We ran r²SCAN on a complex of a lanthanum-on-hafnium substitution and an oxygen vacancy in monoclinic hafnium dioxide (space group P21/c) (on the O site with 3 Hf neighbours at a mean 2.08 Å, net spin 0 μB at charge -1 and 1 μB at charge -2) (remark: one charge would lose its carrier to a band; from an extrapolated curve; such values missed their lab check) and found that its relaxation energy (charge -2, from the geometry of charge -1) is 0.66 eV and its Huang Rhys factor (charge -2, from the geometry of charge -1) is 16.